Calculations on NiCu2Li (space group P4/mmm) with LDA yield a calculated density of 7.603 g/cm3, a nearest-neighbor distance averaged over all atoms of 2.450 Å, an a of 3.507 Å, a lattice parameter c of 3.422 Å and a mean bond length between the Li site and its 12 nearest neighbours of 2.460 Å.
With r²SCAN, we obtain for Ta3V3B8 (space group Cm) an E_form of -0.82 eV per atom.